{"compound": "Co₃Ru₂Cu₂", "space_group": "C2/m, #12", "method": "HSE06", "remark": "doubtful: it includes the strain energy of another functional's geometry", "formation enthalpy [eV/atom]": 0.17}
{"compound": "ZrTiNbSb", "space_group": "I4/mmm, #139", "method": "PBEsol", "formation enthalpy [eV/atom]": -0.39}